Simulation summary

| compound | symmetry | functional | net magnetization [μB per atom] |
|---|---|---|---|
| trigonal CdMg$_3$Ca$_4$As$_4$I$_4$ | P$\bar{3}$m1, trigonal | hybrid DFT (HSE06) | 0.0 |
| CrVO4-type VPO$_4$ | - | r²SCAN+U | 0.0 |